Calculated properties

With PBEsol ΔSCF on r2SCAN+rVV10 geometries, we obtain for a C atom (in C7H20NSi, which has no bond to the surface; bonded to 3 H and Si; one of 3 alike) of reacted SiMe3(NEt2) (turned into C7H20NSi (with H from the slab, with no bond to the surface)) on amorphous SiO2 with 4.1 OH per nm² (coverage 0.69 per nm²) (remark: not checked against measurements; one small patch, and a learned potential made the glass; the surface is metastable, as it has a lower form; other products may be lower) a core-level C 1s binding-energy shift (relative to C bonded to 3 H and Si in gaseous SiMe3(NEt2)) of 0.40 eV. With PBEsol ΔSCF on r2SCAN+rVV10 geometries, we obtain for a C atom (in C4H10AlO; bonded to 3 H and C; one of 2 alike) of the adsorbed product of the step O-H* + AlMe2(OiPr) → O-AlMe(OiPr)* + CH4 on amorphous HfO2 surface at a coverage of 6.7 OH per nm² (coverage 0.84 per nm²) (remark: not checked against measurements; one small patch, and a learned potential made the glass; the product may have lower forms) a C 1s core-level shift (CLS) referenced to the C atom with 3 H and one C as neighbors in an isolated AlMe2(OiPr) molecule of -0.68 eV.